DFT results

compound & space group & functional & result \\
\hline
Cu$_4$Al & R$\bar{3}$m & GGA-PBEsol & cell volume per atom 12 Å³ per atom \\
NiIn$_2$S$_4$ & I$\bar{4}$ & GGA-PBEsol & average DOS within approximately ±0.2 eV of the Fermi level 0.632 states/eV per atom; DOS spin polarization near E$_F$ -70.21 %; max. atomic spin moment m$_s$ 1.093 Bohr magnetons \\